Calculated properties

Within r2SCAN on r2SCAN+rVV10 geometries, a surface Pd atom (bonded to 9 Pd, and to N and Ti of the adsorbate; 0.2 Å above the adsorbate-free surface's top heavy atom; one of 2 alike) beside the adsorbed product of the step Ti(NMe2)4 → Ti(NMe2)3* + NMe2* on clean Pd(111) surface (coverage 0.95 per nm²) (remark: the product may have lower forms) is found to have a Pd Bader charge (ground state) of 0.00 e, an atoms-in-molecules (AIM) charge on Pd with the core vacancy present and its charge counted of 0.18 e and a range (max − min) of Pd 3d5/2 shifts over like atoms in the initial-state approximation of 0.11 eV. Within r2SCAN, amorphous W<sub>50</sub>Si<sub>20</sub>N<sub>30</sub> with one added Pd atom (relaxed from the largest voids, mean over sites) (remark: a learned potential made the glass) is found to have an atoms-in-molecules (AIM) charge on Pd at the saddle of the easiest diffusion jump of -0.71 e, a V<sub>B</sub>(Pd) at the TS of the lowest-E<sub>a</sub> hop of 17.1 Å³, a magnetic moment of Pd at the easiest hop's saddle of 0 μ_B and a Pd nearest-neighbor distance in the transition state of the easiest hop of 2.24 angstrom. Within r2SCAN, Pd on Ti's site in amorphous Ti38B25N37 (mean over sites) (remark: a learned potential made the glass) is found to have a Pd Bader charge of -0.11 e, an atoms-in-molecules (AIM) volume of Pd of 17.4 Å³, a magnetic moment on Pd of 0 μ_B and a distance from Pd to its nearest neighbor of 2.09 angstrom. Within r2SCAN, palladium diffusion by exchange with a vacancy in zirconium nitride (ZrN) [Fm-3m] (on N's site, paired with a vacancy of N) is found to have a net atomic charge of Pd from Bader analysis, lowest-energy state of -1.60 e, a μ(Pd) in the lowest-energy state of 0 μ_B, a defect-induced volume change upon relaxation, lowest-energy state of 15.6 Å³ and a minimum Pd-Zr distance in the ground state of 2.50 angstrom. Within r2SCAN, a substitutional palladium impurity at the aluminum site (Pd<sub>Al</sub>) in AlTi<sub>2</sub>N [P6<sub>3</sub>/mmc] is found to have a net Bader charge of palladium of -1.90 e, a magnetic moment on the Pd atom of 0 μ_B, a relaxation volume of 1.0 Å³, a shortest palladium-titanium distance of 2.85 angstrom and a shortest palladium-aluminum distance of 2.89 angstrom. amorphous Pd<sub>80</sub>Si<sub>20</sub> with one added Pd atom (relaxed from the largest voids, mean over sites) was studied in r2SCAN (remark: a learned potential made the glass), where its Pd Bader charge at the local minimum equals -0.30 e, its volume enclosed by the zero-flux surfaces around Pd at its equilibrium site equals 15.7 Å³, its local moment on the Pd atom at its resting site equals 0 μ_B and its shortest interatomic distance from Pd after relaxation equals 2.36 angstrom. An added Pd atom in tantalum nitride (TaN) [P-62m] (having taken the site of one N, which it pushed off) was studied in r2SCAN, where its net Bader charge of palladium equals -0.92 e, its magnetic moment on the Pd atom equals 0 μ_B, its relaxation volume equals 20.0 Å³, its shortest palladium-nitrogen distance equals 2.13 angstrom and its shortest palladium-tantalum distance equals 2.32 angstrom.